{"formula": "Ge on Si's site near the interface of HfO2/SiO2 on Si(001)", "case": "2.5 Å into the amorphous SiO2 from interface 2, the first interface of SiO2 with HfO2, at a site bonded to 4 O", "xc": "r²SCAN", "remark": "one site in one model; shallow levels aren't counted", "q for all EF within the Si band gap [e]": 0.00}
{"formula": "an N dangling bond (backed by three Si) with S in place of the N near the interface of Si3N4 on Si(111)", "case": "5.1 Å into the amorphous Si3N4 from interface 1", "xc": "HISS", "remark": "one site in one model; shallow levels aren't counted", "q for all EF within the Si band gap [e]": 0.00}